First-principles data

1. Sb on Si's site near the interface of nitrided SiO2 on the polar faces of 4H-SiC, 3.1 Å inside 4H-SiC at interface 1 with nitrided SiO2 (Si face, (0001)): HISS (remark: one site in one model; the same calculation in HSE06 missed its lab check) E(+1/0) − EV in terms of the 4H-SiC valence band edge 3.45 eV, E(0/-1) − EV in terms of the 4H-SiC valence band edge 3.54 eV